Formula & Symmetry & System & Theory & Remark & Result \\
\hline
Sn diffusion along the Cu(111)/Ru(0001) coincidence interface & - & CSL-type match of 13:12 surface cells, in-plane rotation 16.1°, Ru strain -2.7% and -2.7% & r2SCAN meta-GGA & this method missed its lab check; an idealized interface & segregation energy from the Cu lattice interior, most stable bulk site as reference (negative = stable segregation) -0.45 eV \\
H_i defect in amorphous In-Zn oxide, cation ratio In:Zn = 5:1 & - & 174-atom cell, configuration 4 & HSE06 (relaxed in HSE06) + transition-state theory with r2SCAN prefactors & a learned potential made the glass; the activation energy is too high, to judge by measurements & log10 D (cm²/s) at 100 °C, q = +1 -19.0; log10 D (cm²/s) at 200 °C, q = +1 -15.5 \\
monoclinic ZrO$_2$(-111) hydroxylated to 4.5 bridged OH groups/nm² & - & surface Zr atom (bonded to 6 O, and to N of the adsorbate; 1.6 Å below the adsorbate-free surface's top heavy atom) beside intact adsorbed SiH2(NHtBu)2, 0.75 nm⁻² coverage & PBEsol ΔSCF on r2SCAN+rVV10 geometries & its lab check passed, but had no case like this; a bond of the surface opens; less sure for a transition metal in a compound & Zr 3d5/2 relative binding energy (substrate line set to zero) -0.17 eV \\
breaking of the Si-N bond in a cluster model of SiCN, Si(NH$_2$)$_3$-N(CH$_3$)SiH$_3$, on reaction with H$_3$PO$_4$ in the aqueous phase & - & with 3 extra explicit water molecules and 1 M etchant, via an associative route & ωB97M-V/SMD//B3LYP-D4 & this method missed its lab check; probably overstates the barrier, as another protonated group would leave first; ωB97M-V's Si-N barriers are far below those from measured etch rates & ΔE‡_elec(gas) contribution to ΔG‡ (25 °C) 91.4 kJ/mol; continuum solvation correction ΔΔG_solv to the free-energy barrier at 25 °C -11.7 kJ/mol; zero-point correction to the Gibbs free energy barrier at 25 °C -21.8 kJ/mol; thermal enthalpy term ΔH‡_therm of the Gibbs energy of activation at 25 °C -2.8 kJ/mol; entropy correction (-TΔS) to the Gibbs activation energy at 25 °C 7.1 kJ/mol \\
(0001) surface of ruthenium with every fcc hollow occupied by one hydrogen atom & - & Ru atom (in a molecule with no bond to the surface; bonded to 10 C) of intact adsorbed Ru(EtCp)2, 0.99 nm⁻² coverage & r2SCAN ΔSCF on r2SCAN+rVV10 geometries & not checked against measurements; less sure for a transition metal in a compound & initial-state part of the Ru 3d5/2 shift (relative to Ru bonded to 10 C in gaseous Ru(EtCp)2, after adding the adsorbate-free surface's work function) 0.58 eV \\
Si$_2$N$_2$O with an amorphous structure & - & reaction Si-N + H2S → Si-SH + H-N of one molecule with one Si-N bond, 1.87 Å bond (chosen for low TS and low product), Si attacked with 1 O and 3 N neighbours, leaving N with 3 Si neighbours at 89° and 153° to the bond & PBE0-D3(BJ) on r2SCAN+rVV10 geometries & the same calculation in r2SCAN+rVV10 missed its lab check on reaction energies; a learned potential made the glass & overall reaction energy from the free gas molecule and guest-free glass to the product (negative if downhill) -1.11 eV \\
stack of MoS2, MoS2 and WS2 (bottom to top) in AbA BcB CbC stacking & - & stacking written from the bottom layer up, anion sites capitalized, lattice mismatch fully accommodated by strain & rev-vdW-DF2 & not checked against measurements; this method probably binds layers somewhat too strongly & interlayer binding energy per unit area per interface 22.72 meV Å⁻² \\
silicon (Si) & - & defect pair of a substitutional boron atom and a substitutional sulfur atom, lowest-energy structure taken separately for each charge & HSE06 hybrid DFT & - & relaxation volume ΔV$_{rel}$ of the 0 charge state -12.7 Å³; rate of change of formation energy with (001) in-plane biaxial tensile strain at charge 0 98 meV/%; dE_f/dε for uniaxial stress ∥ [110] (ε > 0 in tension, q = 0, min. over orientations) -2 meV/%; strain derivative of the defect formation energy for uniaxial stress along [110] (tensile strain positive), charge state 0, maximum over defect orientations 94 meV/% \\
cubic BAs & F-43m & Ti on B's site, charge -1, 2 unpaired electrons, Ti relaxed off the site, like an interstitial beside a vacancy, no free-carrier scattering, 1e20 defects/cm³ & HSE06 (partly with r2SCAN force constants) + T-matrix and Boltzmann transport & the same calculation in r2SCAN missed its lab check on dopants that give free carriers; leaves out scattering by the defect's spin or reorientation; from a small supercell, whose images affect the defect strongly & lattice contribution to the thermal conductivity at 200 K 145 W/m-K; lattice contribution to the thermal conductivity at 400 K 78.3 W/m-K; lattice contribution to the thermal conductivity at 600 K 59.7 W/m-K \\
β-Si3N4(0001) with 6.0 Si-H and 6.0 NH per nm² & - & reacted HBr (split into Br (with no bond to the surface) and H (on N)), 0.67 nm⁻² coverage & r2SCAN on r2SCAN+rVV10 geometries & other products may be lower & ΔE$_{vac}$ (adsorbate-covered minus adsorbate-free surface) 1.04 eV \\
orthorhombic SnCu$_3$ & Pmmn & cleavage fracture on (001) planes, Strukturbericht D0_a, cell axes ordered b < c < a, separation between atomic layers spaced 1.51 Å, both fracture surfaces Sn-terminated & r2SCAN meta-GGA & - & decohesion energy without relaxation at a separation of 1.05 Å beyond the equilibrium interplanar spacing 1.002 J/m²; decohesion energy without relaxation at a separation of 1.4 Å beyond the equilibrium interplanar spacing 1.270 J/m²; decohesion energy without relaxation at a separation of 1.9 Å beyond the equilibrium interplanar spacing 1.476 J/m²; decohesion energy without relaxation at a separation of 2.6 Å beyond the equilibrium interplanar spacing 1.664 J/m²; decohesion energy without relaxation at a separation of 3.6 Å beyond the equilibrium interplanar spacing 1.760 J/m²; decohesion energy for complete rigid separation 1.788 J/m² \\
unsupported 8-cation-layer (101) slab cleaved from ferroelectric o-HfO$_2$ (Pca21) & - & polarization along c, per 36 Å² cell: 1 H$_2$O on each side, 1 H⁺ removed from the positive side and added to the negative side & PBEsol on r2SCAN+rVV10 geometries & not checked against measurements; the bare film is only metastable & H$_2$O adsorption energy per cell relative to the bare film (negative = favorable) -5.031 eV \\
Si(SiH$_3$)$_3$–Br + HF reaction in water (Si–Br cleavage, cluster model of Si following a halogen etch) & - & 1 extra explicit H2O, etchant concentration 1 mol/L, stepwise via adduct & r2SCAN-D4/SMD//B3LYP-D4 & this method missed its lab check; no saddle was found, so a constrained structure stands in for it; in ωB97M-V/SMD it lies below a neighboring minimum, so is no barrier from that side & free energy of the second transition state (Si–Br bond breaking) relative to the isolated reactants at 25 °C 32.8 kJ/mol \\
the gas-phase protolysis MoHCl4 + H2 → MoH2Cl3 + HCl & - & - & transition-state theory with Eckart tunneling on PBE0-D3(BJ)//ωB97X-D3(BJ) & the same calculation in ωB97M-V missed its lab check on rates; a lower saddle may exist & log₁₀[k$_∞$(100 °C)/(cm³ molec⁻¹ s⁻¹)] -24.4; log₁₀[k$_∞$(200 °C)/(cm³ molec⁻¹ s⁻¹)] -21.8; log₁₀[k$_∞$(300 °C)/(cm³ molec⁻¹ s⁻¹)] -20.0; log₁₀[k$_∞$(400 °C)/(cm³ molec⁻¹ s⁻¹)] -18.8 \\
oxygen-vacancy–chlorine complex near the interface of an amorphous SiO$_2$ film on amorphous InGaZnO$_4$ & - & d$_{int}$ = 5.6 Å (in a-SiO$_2$, from interface #1) & HISS & one site in one model; a lower state of another sort isn't counted; not checked against measurements & binding energy E$_b$ referenced to an isolated Cl atom, positive for a bound state, for the Fermi level at the valence band maximum of amorphous InGaZnO$_4$ 0.81 eV; chlorine binding energy (positive when bound, relative to the free atom) for a midgap Fermi level in amorphous InGaZnO$_4$ 2.59 eV; energy released on binding a free Cl atom, with the Fermi level at the conduction-band minimum of amorphous InGaZnO$_4$ 4.36 eV \\
ZnF$_2$(110) surface with one added formula unit of ZnF$_2$ & - & reaction Zn* + F* + CH3OH(g) → Zn(OCH3)* + HF(g) at the added Zn atom (originally bonded to 5 F), 1.65 nm² surface cell & RPBE//r2SCAN+rVV10 & not checked against measurements & reaction energy for uptake of the ligand 0.34 eV \\
reactant complex of the gas-phase ligand exchange Mo(CH2CHCH2)Cp(CO)2 + Al(CH3)2Cl → MoCpCl(CO)2 + Al(CH2CHCH2)(CH3)2 & - & S = 0 & r2SCAN-D4//ωB97X-D3(BJ) & not checked against measurements & ΔH_298 with respect to the isolated reactants -74.3 kJ/mol \\
N-for-Si substitution near the SiO$_2$/Si(001) interface & - & 2.9 Å into the Si from interface 2, at a site bonded to 4 Si, Fermi level at the VBM of Si, against N2 molecules and Si & r2SCAN meta-GGA & one site in one model; not checked against measurements & formation energy of the +1 charge state 1.44 eV; formation energy of the 0 charge state 1.37 eV; formation energy of the -1 charge state 2.03 eV \\
bare (110) face of InP & - & surface In atom (bonded to 3 P, and to N of the adsorbate; 0.4 Å below the adsorbate-free surface's top heavy atom) beside the adsorbed product of the step Ti(NMe2)4 → Ti(NMe2)3* + NMe2*, 0.68 nm⁻² coverage & r2SCAN ΔSCF on r2SCAN+rVV10 geometries & its lab check passed, but had no case like this; its calibration, in a metal, may not carry over; the product may have lower forms & BE(In 3d5/2) relative to E$_{vac}$ of the surface prior to adsorption (single-line experimental calibration) 449.19 eV \\
[Cr(NH$_3$)(H$_2$O)$_5$]2+ cation in aqueous media & - & OC-6 geometry, quintet & B3LYP-D4/C-PCM with 12 explicit outer waters & - & mean length of the Cr–ammine bonds 2.128 Å; mean chromium–oxygen distance for inner-sphere water ligands 2.270 Å; number of hydrogen bonds donated to outer-sphere water molecules 11; number of HOH···solute hydrogen bonds from the outer waters 4 \\
monoclinic Al$_7$BN$_8$ & Cm & erbium at the boron position, chemically ordered alloy, elemental reservoirs (Δμ$_i$ = 0 for all species) & r2SCAN with HSE06 band edges & not converged with the cell's size; the guest's 4f shell is frozen; not checked against measurements & defect formation enthalpy with the Fermi energy at midgap -2.31 eV; favoured charge state with the Fermi energy at the middle of the band gap 0.00 e \\
transition state for N penetration into the Al-terminated RuAl(100) surface & - & 5.6 N nm⁻² adsorbed layer with 4 atoms per cell, most weakly bound atom, between its lowest-energy site at depth 0 to 2.15 Å and that at depth 2.15 to 4.3 Å, other atoms of the layer left on the surface & rev-vdW-DF2 & - & frequency ν of the softer of the two N vibrations perpendicular to the diffusion path, host held fixed 593 cm^-1; N local vibrational mode (LVM) frequency, higher of two normal to the migration path, host frozen 720 cm^-1 \\
intermediate 2 for water attack cleaving the Si–Ge bond of Si(OH)$_3$–Ge(GeH$_3$)$_3$, a cluster model of SiGe, in aqueous solution & - & 3 further explicit waters, in pure water, associative path; at this point: with the bond broken and a new group on the center & B3LYP-D4/C-PCM & - & Si–Ge distance to the leaving group 4.171 Å \\
amorphous In-Ga-Zn oxide (In:Ga:Zn = 1:2:1) & - & Ga atom (neighbours O at 1.81, 1.83 and 1.86 Å; H at 1.61 Å; nearest metal Ga at 2.82 Å; 1.61 Å from the defect) at an O vacancy holding two H (charge 0; as two H on metals; the missing O was bonded to 2 Ga and 1 Zn; nearest metals Zn at 1.7 Å, Ga at 1.9 Å, Ga at 2.1 Å, Ga at 3.1 Å and Zn at 3.3 Å) & r2SCAN meta-GGA & such values missed their lab check; a learned potential made the glass & ⁷¹Ga NMR quadrupolar coupling parameter C_Q -9.7 MHz; EFG asymmetry parameter η 0.25 \\
wurtzite ZnO co-doped with Li (8.33% of cation sites) and B (8.33% of cation sites) & - & cell relaxed to zero stress, single Zn$_{40}$Li$_4$B$_4$O$_{48}$ SQS, all units switched together via the layered hexagonal phase & r2SCAN meta-GGA & not checked against measurements & polarization reversal barrier 157.5 meV per formula unit; energy of the switched state relative to the initial state, with the dopant sites unchanged -1.9 meV per formula unit; ferroelectric polarization P$_s$ along c, half of the total reversal 2P_s 88.6 μC/cm² \\
tetragonal AlInP$_2$ & P-4m2 & barium at the aluminum position & r2SCAN meta-GGA & - & unpaired-electron count n$_{unp}$ at a net charge of +2 1; unpaired-electron count n$_{unp}$ at a net charge of 0 1; unpaired-electron count n$_{unp}$ at a net charge of -1 0.0; Ba local moment for q = +2 (PAW sphere) 0.02 μ_B \\
the reaction CF2C(O)CHC(CF)O* → CC(O)CHC(CF2)O* + F* on Al/Cu-terminated η2-CuAl(001) (axes b < c < a) & - & - & rev-vdW-DF2 & this method missed its lab check & activation energy from the adsorbed reactant 0.40 eV \\
amorphous Ni$_{50}$Ta$_{50}$ with one added Re atom & - & relaxation started from the biggest holes in the network, averaged over sites & PBEsol on r2SCAN geometries & the same calculation in r2SCAN missed its lab check; a learned potential made the glass; single hops understate the barrier to diffusion & single-hop diffusion barrier, easiest hop 1.44 eV \\
α-AlF3(11-20) & - & reaction Al* + F* + SiI4(g) → AlI* + SiFI3(g) at a top Al atom (originally bonded to 5 F), 1.39 nm² cell & RPBE//r2SCAN+rVV10 & not checked against measurements & reaction energy for uptake of the ligand 0.09 eV \\
F_O defect in a-In-Ga-Zn-O with a cation ratio of In:Ga:Zn = 1:4:1 & - & O site, originally CN = 3 with r(O–Ga) = 1.81, 1.93, 1.94 Å & DD-PBE0 & a learned potential made the glass; not checked against measurements; one site in one model & Fermi level, counted upwards from the conduction band minimum, at which the ion takes two electrons and parts into a neutral O vacancy and a distant ion (charge +1) -0.25 eV \\
monoclinic Al$_7$ScN$_8$ & Cm & interstitial titanium, ordered phase of the alloy & HSE06 hybrid DFT & a lower state may be missing; less sure for a partly filled d or f shell; a charge may not be stable; the host's gap may be too narrow; this method missed its lab check & (0/3−) thermodynamic transition level below the conduction band edge 0.22 eV \\
tetragonal hafnium silicate (HfSiO$_4$) & I4$_1$/amd & defect pair of phosphorus at the silicon position and a hafnium vacancy defect, defect charge of -1 & r2SCAN meta-GGA & - & atoms-in-molecules (AIM) charge of one hafnium atom 4.1 Å from the defect's center 2.73 e; atoms-in-molecules (AIM) charge of one oxygen atom 4.1 Å from the defect's center -1.44 e; atoms-in-molecules (AIM) charge of one hafnium atom 5.5 Å from the defect's center 2.71 e \\